Calculated properties

At the PBE level, ordered PbSe₀.₂Te₀.₈ (112̄0) (space group R3̄m, rhombohedral) (6.8 Å thick) (remark: doubtful: it includes the strain energy of another functional's geometry) shows a surface energy γ of 0.46 J/m2.
At the PBEsol level, the (100) surface of ScVSi2 (space group Pmn21) (5.4 Å film) (remark: doubtful: it includes the strain energy of another functional's geometry) shows a surface energy γ of 1.88 J/m2.
According to EAM (force field), Co1 Ni1 Pd1 (100) (space group I4mm, tetragonal) (5.3 Å thick) has a surface energy γ of 1.88 J/m2.
According to revPBE, Co1 Ge1 Ir1 Si1 (100) (space group P2₁, monoclinic) (9.4 Å thick) (remark: doubtful: it includes the strain energy of another functional's geometry) has a surface energy γ of 1.15 J/m2.